Computed values

* amorphous HfO2 with 6.7 OH per nm², then modified (added HCl: 5.0 per nm²), recoil ejection of HfCl3 from the surface, 8.154 eV recoil along the outward surface normal applied to HfCl3 as a unit, bridging ligands included, 4 Hf-O and 1 Cl-Hf surface bonds, Hf 1.85 Å beneath the topmost atom, 1.19 nm² supercell, T = 0 K, single MD trajectory, fragment taken as the kicked atoms with any ligands carried along, less any that detached: r²SCAN molecular dynamics (remark: may be off, as the trajectory didn't conserve energy well; a learned potential made the glass) Δz_frag at t = 360.56 fs 3.50 Å, Δz_frag at t = 455.29 fs 4.01 Å